Simulation summary

1. thermal ALD of Mo on Mo(110) from MoHCp(CO)3, then N2O, doses: 10 Pa for 2 s then 100 Pa for 10 s, with 5 s purges: a mean-field microkinetic model on optB88-vdW//rev-vdW-DF2 (worse than guessing on published processes) (remark: this model missed its lab check; the model has no sink for the precursor's carbon, so any that stays limits growth; saturation is unsure, as dense layers rebuild the surface; no growth of Mo, with solid MoO2 favoured; that may be false, as this functional puts deposition too far uphill) net areal density of Mo atoms added per cycle at 100 °C 0.00 atoms/nm², net areal density of Mo atoms added per cycle at 200 °C 0.00 atoms/nm²